First-principles data

With RPBE at r²SCAN's lattice, we obtain for a vacancy of As next to interstitial H in zinc-blende GaAs (F-43m) (charge +2, C3v symmetry) a bond length H-Ga (at the defect, 64-site cell, one k-point) of 1.631 Å. Calculations on the complex formed by a tellurium-on-phosphorus substitution and hydrogen in an interstitial position in GaP (charge 0, C3v symmetry) with PBEsol at r²SCAN's lattice (remark: the cell may be too small) yield a bond length H-Ga (at the defect, 64-site cell, one k-point) of 1.643 Å.